Calculated properties

* La2GaTe in P4/mmm: AM05 formation energy per atom -0.99 eV atom⁻¹
* Zn4Hg3Se3Te4 in R3m: GGA-PBEsol calculated VBM–CBM gap 0.00 eV
* GdCoIn5 in P4/mmm: PET-OMat-S (machine-learned potential) formation energy per atom -0.28 eV atom⁻¹
* In4BiS3 in I4/mmm: r²SCAN density 6.444 g/cm^3, average nearest-neighbor distance 2.804 Å, unit cell dimension a 5.878 Å, c-axis length 11.40 Å, mean distance between the sulfur site and the 6 closest atoms 2.894 Å